Simulation summary

[SevenNet-l3i5 (machine-learned potential)] cubic Zn2C (#225): energy of formation = 0.6 eV per atom
[DFT-PBEsol] tetragonal VIr: energy of formation = -0.5 eV per atom
[DFT (r2SCAN)] orthorhombic WCr5 (#65) (remark: doubtful: a missing or small moment may come from starting with too little spin, or none): energy of formation = 0.3 eV per atom
[r2SCAN+D3(BJ)-ATM] orthorhombic Ta4VW (#47), superlattice, 1/1 stacking: energy of formation = 0.0 eV per atom